First-principles data

## amorphous InGaZnO4 (cooled at 3 K/ps), O atom (bonded to 2 In and 1 Zn; 3.79 Å from the defect) at an O vacancy holding one H (charge -1; as H on metal; the missing O was bonded to 2 Ga and 2 Zn; nearest metals Zn at 1.3 Å, Zn at 1.6 Å, Ga at 2.3 Å, In at 2.8 Å and Ga at 3.2 Å)
LAK on r²SCAN geometries results
remark: such values missed their lab check; a learned potential made the glass; it may ionize in a larger cell; metals trap two of the electrons, and in HSE06 such forms are almost never as stable as charge +1
¹⁷O quadrupole coupling constant (C_Q): 4.30 MHz